When GaAlNP (space group P3m1) (-1% isotropic strain within the (0001) plane) is calculated with PET-OMAD-S+D3(BJ) (machine-learned potential), the E(ε) − E(0) is 2.001 meV per atom and the average of the two in-plane principal stresses (tension taken as positive) is -2.200 GPa.
We ran GGA-PBE on BaHgO2 (space group R-3m) (+2.4% uniaxial strain parallel to [1-100]) and found that its E(ε) − E(0) is 1.704 meV per atom and its σ_uniaxial (tensile > 0) is 1.014 GPa.
When rubidium tellurite (Rb2TeO3) (space group C2/m) ((010) plane strained biaxially by +2%, remaining dimensions unchanged) is calculated with PET-OMAD-S (machine-learned potential), the E(ε) − E(0) is 2.448 meV per atom and the average of the two in-plane principal stresses (tension taken as positive) is 0.737 GPa.
We ran MACE-MPA-0 (machine-learned potential) on Ti3IrSi4 (space group Pm) ((001) plane strained biaxially by +1%, remaining dimensions unchanged) and found that its E(ε) − E(0) is 2.953 meV per atom and its average of the two in-plane principal stresses (tension taken as positive) is 3.184 GPa.
When InGaSTe (space group Pm) (+1.6% isotropic strain within the (001) plane) is calculated with MACE-MPA-0 (machine-learned potential), the E(ε) − E(0) is 0.607 meV per atom and the average of the two in-plane principal stresses (tension taken as positive) is 0.490 GPa.
We ran PET-OMat-S (machine-learned potential) on MnCoNi6 (space group P4/mmm) (-1% uniaxial strain parallel to [110]) and found that its E(ε) − E(0) is 0.871 meV per atom and its σ_uniaxial (tensile > 0) is -2.569 GPa.
When HfZrN2 (space group P4/mmm) (-1% uniaxial strain along [110]) is calculated with SevenNet-l3i5 (machine-learned potential), the E(ε) − E(0) is 1.657 meV per atom and the σ_uniaxial (tensile > 0) is -4.501 GPa.
We ran non-SCC DFTB (tight binding) on 3C-carborundum (space group F-43m) (-1% uniaxial strain parallel to [001]) and found that its E(ε) − E(0) is 1.167 meV per atom and its σ_uniaxial (tensile > 0) is -3.546 GPa.
We ran GGA-PBE on TaSi7C8 (space group R3m) (+2.4% uniaxial strain parallel to [0001]) and found that its E(ε) − E(0) is 9.024 meV per atom and its σ_uniaxial (tensile > 0) is 10.94 GPa.
When BaCaNb2O6 (space group P4/mmm) (-1.5% isotropic strain within the (001) plane) is calculated with revPBE, the E(ε) − E(0) is 6.764 meV per atom and the average of the two in-plane principal stresses (tension taken as positive) is -5.536 GPa.
We ran rigid-ion Morse (force field) on Ba2SrTi3O9 (space group Pmm2) (under uniaxial strain of +2% in the [010] direction, other dimensions fixed) (remark: doubtful) and found that its E(ε) − E(0) is 3.389 meV per atom and its σ_uniaxial (tensile > 0) is 4.200 GPa.
We ran MACE-MPA-0 (machine-learned potential) on Mg4MnO5 (space group I4/mmm) ((001) plane strained biaxially by +2%, remaining dimensions unchanged) and found that its E(ε) − E(0) is 8.053 meV per atom and its average of the two in-plane principal stresses (tension taken as positive) is 6.094 GPa.
When AgCu4As3S4 (space group Pm) (+1.5% biaxial strain in the (001) plane, other dimensions held) is calculated with PET-MAD-S 1.6 (machine-learned potential), the E(ε) − E(0) is 4.022 meV per atom and the average of the two in-plane principal stresses (tension taken as positive) is 2.152 GPa.
When Pd3Nb2S8 (space group Pbam) ((001) plane strained biaxially by -2.25%, remaining dimensions unchanged) is calculated with GGA-PBE, the E(ε) − E(0) is 3.333 meV per atom and the average of the two in-plane principal stresses (tension taken as positive) is -1.178 GPa.
We ran PET-OMAD-S (machine-learned potential) on VCoSi (space group Pnma) (+3% isotropic strain within the (001) plane) and found that its E(ε) − E(0) is 23.48 meV per atom and its average of the two in-plane principal stresses (tension taken as positive) is 10.26 GPa.
We ran GGA-PBEsol on W2MoO9 (space group Cmmm) ((010) plane strained biaxially by +3%, remaining dimensions unchanged) (remark: doubtful) and found that its E(ε) − E(0) is 38.60 meV per atom.
When Ga2Al2SbAs3 (space group R3m) (+3% isotropic strain within the (11-20) plane) is calculated with PET-OMat-S (machine-learned potential), the E(ε) − E(0) is 17.02 meV per atom and the average of the two in-plane principal stresses (tension taken as positive) is 3.486 GPa.
We ran PET-OMat-S (machine-learned potential) on Sr2MgIrO6 (space group Fm-3m) (-3.6% biaxial strain in the (001) plane) (remark: not the ground state) and found that its E(ε) − E(0) is 29.47 meV per atom and its average of the two in-plane principal stresses (tension taken as positive) is -11.13 GPa.
When cadmium(II) telluride (CdTe) ((001) plane strained biaxially by -3%, remaining dimensions unchanged) is calculated with SevenNet-0 (machine-learned potential), the E(ε) − E(0) is 15.90 meV per atom and the average of the two in-plane principal stresses (tension taken as positive) is -2.481 GPa.
We ran PBE+D3 on Ag5As (space group R32) ((0001) plane strained biaxially by +1.6%, remaining dimensions unchanged) (remark: doubtful: it includes the strain energy of another functional's geometry) and found that its E(ε) − E(0) is 0.702 meV per atom.
When zincblende gallium mononitride (space group F-43m) (+0.75% isotropic strain within the (001) plane) is calculated with GGA-PBE, the E(ε) − E(0) is 1.011 meV per atom and the average of the two in-plane principal stresses (tension taken as positive) is 1.818 GPa.
We ran PET-OMat-S (machine-learned potential) on Zr4Co7Ge6 (space group Im-3m) (+0.8% biaxial strain in the (001) plane) and found that its E(ε) − E(0) is 1.663 meV per atom and its average of the two in-plane principal stresses (tension taken as positive) is 2.308 GPa.
When anti-Ruddlesden-Popper Ba4Sb2O (space group I4/mmm) (+1.5% uniaxial strain parallel to [110]) is calculated with PBE+D3(BJ), the E(ε) − E(0) is 1.657 meV per atom and the σ_uniaxial (tensile > 0) is 0.976 GPa.
We ran PBE+U on red copper oxide (Cu2O) (space group Pn-3m) (+1.5% uniaxial strain parallel to [111]) and found that its E(ε) − E(0) is 0.105 meV per atom and its σ_uniaxial (tensile > 0) is 0.144 GPa.